Formula, Method, Remark, ΔH(298 K) of reaction [kJ mol⁻¹]
gas-phase reaction InCp + H2O → In(OH) + CpH, ωB97M(2)//PBE0-D3(BJ), not checked against measurements, 73.4